- an O vacancy near the interface of amorphous Hf0.5Zr0.5O2 on amorphous SiO2, 5.4 Å into the amorphous SiO2 from interface 1, total charge 0, reaction: Si-Si + H2 → Si-H + H-Si: r²SCAN + transition-state theory with a kT/h prefactor (remark: one path at one site in one model; not checked against measurements) log10(k_forward [s⁻¹]), ZPE included, at 125 °C -30.0, log10(k_forward [s⁻¹]), ZPE included, at 400 °C -12.3
- zinc selenide, vacancy on the Se sublattice adjacent to a vacancy on the Se sublattice, charge +2, atom: Zn with 2 Zn at 2.57 to 3.28 Å and 2 Se at 2.58 to 2.75 Å, part of the defect: PBEsol ΔSCF on r²SCAN geometries (remark: such values missed their lab check, which had only other elements) Zn 2p core-electron binding energy shift (ΔCEBE) relative to the pristine lattice 0.65 eV
- bare θ-TaN(0001), ending in Ta, O atom (in C6MoO6; bonded to C; one of 2 alike) of reacted Mo(CO)6 (split into C5MoO5 (on Ta) and CO (on Ta)), coverage 1.12 per nm²: PBEsol ΔSCF on r²SCAN+rVV10 geometries (remark: its lab check passed, but had no case like this; the surface is metastable, as it has a lower form; other products may be lower; a charge-transfer final state, so the main line may lie higher) O 1s core-level binding energy relative to EF (calibrated against one experimental peak) 532.66 eV
- the reactant complex of the gas-phase ligand exchange InCl3 + Si(CH3)3(N(CH3)2) → In(N(CH3)2)Cl2 + SiCl(CH3)3, singlet: PW6B95-D3(BJ)//ωB97X-D3(BJ) (remark: not checked against measurements) H − H(separated reactants) at 298 K -133.8 kJ/mol
- N-doped HfS₂ (P3̅m1), 1.04% N_S, 3.1×10²⁰ cm⁻³, bulk layered crystal, periodic array of neutral dopants, at the undoped r2SCAN+rVV10 lattice, no spin-orbit coupling: LAK on r²SCAN+rVV10 geometries (remark: not checked against measurements) ratio of doped to pristine band group velocity at the Fermi level, with supercell folding corrected for 0.96, fraction of spectral weight remaining in the unfolded band at the Fermi surface (FS) 97 %, nitrogen admixture in the band at the Fermi energy 0.1 %, contribution of the replaced host atom to the band at the Fermi surface before doping 1.0 %
- sinoite (disilicon dinitride oxide), Si-site Al adjacent to Si-site Al, charge -1, spin 1/2, about C1 symmetry, nucleus: Si with 1 O at 1.62 Å and 3 N at 1.71 to 1.73 Å, 1.73 Å from the atom with the most spin: PBEsol on HSE06 geometries (remark: the isotropic part lacks core polarization) isotropic ²⁹Si hyperfine parameter A_iso 23.7 MHz, anisotropic ²⁹Si hyperfine constant b (A∥ = a + 2b) -0.45 MHz
- amorphous gallium zinc oxide with an atomic Ga:Zn ratio of 1:2, O atom (bonded to 2 Ga and 1 Zn; 3.45 Å from the defect) at an O vacancy (charge +2; the missing O was bonded to 1 Ga and 2 Zn; nearest metals Ga at 1.9 Å, Zn at 2.6 Å, Zn at 3.0 Å, Ga at 3.0 Å and Zn at 3.6 Å): HSE06 on r²SCAN geometries (remark: such values missed their lab check; a learned potential made the glass) ¹⁷O QCC (C_Q) 4.62 MHz
- Mg diffusing through the bulk of bcc Mo: r²SCAN (remark: this method missed its lab check) energy of substitutional Mg relative to the lowest-energy Mg configuration there 0.00 eV, relative energy of the substitutional Mg–vacancy pair on Mo sites, referenced to the most stable Mg state there 2.92 eV
- hydroxylated (-111) facet of m-HfO₂ bearing 2.3 terminal and 2.3 bridging OH groups plus 2.3 adsorbed H₂O per nm², N atom (bonded to 2 C and Hf, and to Hf of the surface) of intact adsorbed Hf(NEtMe)4, coverage 0.76 per nm²: PBEsol ΔSCF on r²SCAN+rVV10 geometries (remark: not checked against measurements; at best metastable, as a reacted form is lower; a bond of the surface opens) binding-energy offset of the N 1s photoemission line from that of N bonded to one Hf and 2 C in Hf(NMeEt)4 gas -0.11 eV
- SnS-type PbGeSSe monolayer with an upper Ge–S sublayer and a lower Pb–Se sublayer, relaxed from a polar start: HSE06 on r²SCAN+rVV10 geometries (remark: not checked against measurements; another form is lower than the polar one) calculated E_gap 1.60 eV
- amorphous In-Ga-Zn oxide (In:Ga:Zn = 2:1:3), In atom (bonded to 6 O at 2.03 to 2.37 Å), defect-free, quenched sample 4: r²SCAN (remark: such values missed their lab check, which had only other elements; a learned potential made the glass; the sign means little, as η is near 1) ¹¹⁵In NQCC (C_Q) -339 MHz, ηQ 0.95
- theta-alumina, O-site N adjacent to O-site N, charge -1, spin 1/2, on the O site with 3 Al at a mean 1.79 Å and the O site with 3 Al at a mean 1.79 Å, about C2h symmetry, nucleus: O with 4 Al at 1.80 to 2.05 Å, 2.79 Å from the atom with the most spin, mean of 4 alike: HSE06 (remark: this charge is never the stable one) isotropic ¹⁷O hyperfine constant A_iso 3.97 MHz, axial component of the ¹⁷O hyperfine tensor, (A∥ − A_iso)/2 -0.14 MHz, ¹⁷O quadrupolar coupling constant CQ 1.19 MHz, quadrupolar asymmetry parameter ηQ 0.66, spin density integrated over the atom's Voronoi cell -0.003 electrons, Np↑ − Np↓ in the atom's PAW sphere -0.001 electrons
- Hf(NH₃)F₃(ads) → Hf(NH₂)F₃(ads) + H(ads) on HfN(100) with mixed Hf/N termination: r²SCAN+rVV10//rev-vdW-DF2 (remark: the same calculation in rev-vdW-DF2 missed its lab check; the barrier may be too low, as DFT didn't follow the whole path) activation barrier relative to the adsorbed reactant 0.07 eV
- gas-phase addition of HBr to MoO₂Cl₂ to form MoO(OH)BrCl₂: r²SCAN-D4//ωB97X-D3(BJ) (remark: not checked against measurements) ΔH‡ (298 K, singlet path, vs. separated reactants) 39.8 kJ/mol
- Hf₀.₅Zr₀.₅O₂:Ga,Sc (P21/c monoclinic), Ga on 3.12% and Sc on 3.12% of cation sites, compensating vacancies on 1.56% of O sites, stress-free, one quasi-random Hf15Zr15GaScO63 cell: HSE06 (remark: not checked against measurements) calculated E_gap (counting any defect levels) 5.27 eV
- monoclinic ZrO₂(-111) hydroxylated to 4.5 bridged OH groups/nm², C atom (bonded to 3 H and Al; C-Al 1.97 Å) of intact adsorbed AlMe2Cl, coverage 0.75 per nm²: r²SCAN ΔSCF on r²SCAN+rVV10 geometries (remark: not checked against measurements; partly dissociated, with a bond stretched by over 18%; a bond of the surface opens) C 1s core-level shift with respect to C bound to 3 H and Al in gaseous dimethylaluminum chloride -2.11 eV, initial-state C 1s CLS vs. C bonded to 3 H and Al in gas-phase AlMe2Cl -0.91 eV, final-state part of the C 1s binding-energy shift vs. C bonded to 3 H and Al in gas-phase AlMe2Cl -1.20 eV
- HfZrO4 (Pc), Ga on Hf's site next to a vacancy of O, polar orthorhombic phase, Hf and Zr in alternate (001) planes, charge +2, spin 1/2, on the O site with 2 Hf and 1 Zr at a mean 2.11 Å, about C1 symmetry, nucleus: Ga with 5 O at 1.88 to 2.12 Å, part of the defect, 2.01 Å from the atom with the most spin: HSE06 (remark: the isotropic part lacks core polarization) isotropic hf interaction constant a of ⁶⁹Ga -65.5 MHz, anisotropic part (A∥ − a_iso)/2 of the ⁶⁹Ga hyperfine interaction -1.01 MHz
- Si(001)-(2×1):H surface (termination intact outside the sites involved), band of the rock of SiH3 bonded to Si (2 modes per cell) at the reacting site after the step Si2H6(g) → SiH3* + SiH3* (at the two atoms of one dimer (bare Si and bare C)), 2.4 nm² cell: r²SCAN+rVV10 (remark: not checked against measurements; the product may have lower forms) integrated IR absorption intensity per cell, polarised along the surface normal 0.0 km/mol
- substitutional Nb at a lattice site 4.5 Å below the stepped Rh(211) surface: BEEF-vdW on rescaled rev-vdW-DF2 geometries (remark: the same calculation in rev-vdW-DF2 missed its lab check on pure metals) substitution energy of Nb for Rh relative to bulk Nb and bulk Rh -1.67 eV
- aluminum nitride, Al-site Si adjacent to Al-site Zr, charge +1, spin 1/2, about C1 symmetry, nucleus: N with 3 Al at 1.86 to 1.88 Å and 1 Zr at 2.20 Å, 2.2 Å from the atom with the most spin: r²SCAN on HSE06 geometries CQ(¹⁴N) 0.45 MHz, spin density integrated over the atom's Voronoi cell 0.048 electrons
- oxidative addition reaction [Ir(cod)(acac)] + CH₃OH → [IrH(CH₃O)(cod)(acac)] in the gas phase, acac: acetylacetonate, cod: 1,5-cyclooctadiene: PW6B95-D3(BJ)//ωB97X-D3(BJ) (remark: the same calculation in ωB97M-V missed its lab check on activation energies) ΔH‡ (298 K, singlet path, vs. separated reactants) 137.7 kJ/mol
- gas-phase reaction Mo(cyclo[CH2CHCHCHCHCHCH])(CO)2 + Si(OH)(OSiH3)3 → MoH(OSi(OSiH3)3)(cyclo[CH2CHCHCHCHCHCH])(CO)2, second reactant: a molecular model of a lone silanol; surface modeled: silica: transition-state theory with Eckart tunneling on PW6B95-D3(BJ)//ωB97X-D3(BJ) (remark: not checked against measurements; overstated, as the saddle lies below the reactants) log₁₀ of the rate coefficient in cm³ molecule⁻¹ s⁻¹ at 100 °C in the high-pressure limit -16.4, log₁₀ of the rate coefficient in cm³ molecule⁻¹ s⁻¹ at 200 °C in the high-pressure limit -16.5, log₁₀ of the rate coefficient in cm³ molecule⁻¹ s⁻¹ at 300 °C in the high-pressure limit -16.6, log₁₀ of the rate coefficient in cm³ molecule⁻¹ s⁻¹ at 400 °C in the high-pressure limit -16.6
- TiO₂ with an amorphous structure, reaction Ti-O + HCl → Ti-Cl + H-O of one molecule with one Ti-O bond, at one 1.92 Å bond picked for a low transition state, with the attacked Ti bonded to 5 O, and the leaving O to 3 Ti at angles of 101° and 131° to the bond: rev-vdW-DF2 on r²SCAN+rVV10 geometries (remark: barely checked against measurements; a learned potential made the glass; probably about 0.2 eV too low, to judge by coupled cluster on molecules; the search is unsure in glasses with a metal; next to no barrier is left with zero-point energy; the attacked bond doesn't fully break) activation energy relative to the molecule's lowest-energy state next to the bond 0.03 eV
- gaseous Si(CH2SiMe3)F3, name: trifluoro(trimethylsilylmethyl)silane: binary-encounter-Bethe (BEB) theory on G0W0 levels//ωB97X-D3(BJ) (remark: not checked against measurements) electron energy at which the ionization cross section peaks 82 eV
- excess Nb atom in non-crystalline Ta₄N, relaxed from the largest voids, mean over sites: PBEsol on r²SCAN geometries (remark: not checked against measurements; a learned potential made the glass) E_sol vs. bulk Nb 0.04 eV
- C (Fd-3m), Al on C's site next to Sn on C's site, in its lowest form at each charge: DD-r²SCAN lowest principal elastic dipole moment at charge 0 (positive sign: defect expands the lattice) 54.9 eV, intermediate principal elastic dipole component, charge 0 (sign convention: positive = expansive) 76.2 eV, largest principal value of the elastic dipole tensor in charge state 0 (positive for lattice expansion) 78.8 eV
- zinc oxide (P6₃mc, hexagonal), wurtzite structure, under a constant hydrostatic pressure of 4 GPa: RPBE unit-cell parameter a 3.285 Å, unit cell dimension c 5.297 Å
- I elimination from adsorbed SiI₂CH₃ to adsorbed SiICH₃ on Si-terminated ZrSi₂(021) (lattice axes c < a < b): r²SCAN+rVV10//rev-vdW-DF2 (remark: the same calculation in rev-vdW-DF2 missed its lab check) activation barrier relative to the adsorbed reactant 0.37 eV
- wet-etch step in which HF in water breaks the Ga-As bond of the GaAs cluster model Ga(OH)₂(H₂O)-AsH₂, no further explicit waters, etchant at 1 mol/L, a path on which the metal first binds the new group: ωB97M-V/SMD//B3LYP-D4 (remark: this method missed its lab check; the metal has fewer neighbors than in many solids, so may react far more easily than its film; the metal may hold too few waters; ωB97M-V's barriers on metals are below measured ones) in vacuo electronic energy contribution to the free energy of activation at 25 °C 134.0 kJ/mol, continuum solvation component of the Gibbs free energy barrier at 25 °C -32.4 kJ/mol, zero-point vibrational energy (ZPVE) contribution to the Gibbs energy of activation at 25 °C -15.2 kJ/mol, thermal enthalpy term ΔH‡_therm of the Gibbs energy of activation at 25 °C -1.5 kJ/mol, -TΔS term in the Gibbs free energy barrier at 25 °C 3.4 kJ/mol
- initially bare Al(100), then modified (added F: 12.6 per nm²), recoil ejection of Al from the surface, kick along the outward normal to the Al atom, which has 6 Al-F and 2 Al-Al bonds to the surface and lies 1.16 Å below the highest atom, 1.27 nm² cell at 0 K: r²SCAN+rVV10 on r²SCAN geometries (remark: the same calculation in r2SCAN missed its lab check on differences between elements' cohesive energies) single-point removal energy of neutral Al with no geometry optimization 12.90 eV
- CNTi₂ (I4₁/amd, tetragonal), vacancy-assisted diffusion of substitutional Ga on Ti sites, an ordered alloy: RPBE on r²SCAN geometries (remark: not checked against measurements; activation energies built on it missed their lab check) migration barrier in all three dimensions 3.81 eV, peak energy of the highest impurity–vacancy exchange step, measured from the most strongly bound impurity–vacancy pair 1.25 eV
- tantalum carbide (Fm-3m, cubic), diffusion of interstitial S, at rest S takes a site of C and pushes that atom out: r²SCAN (remark: not checked against measurements; the small cell strains the interstitial, raising its energy; the small cell strains the saddle, raising its energy) classical energy barrier to three-dimensional migration (no ZPE) 3.06 eV, ZPE-corrected migration barrier for 3D diffusion 3.05 eV